Simulation summary

At the HISS level, one N atom replacing one O atom in a-InGaZnO4 (O site, original bond lengths Ga–O 1.86 Å, In–O 2.17 Å, Zn–O 2.18 and 2.19 Å) (remark: a learned potential made the glass; not checked against measurements, and a related check on crystals missed; a single hole may be bound too weakly; one site in one model) shows an effective correlation energy U of 0.00 eV.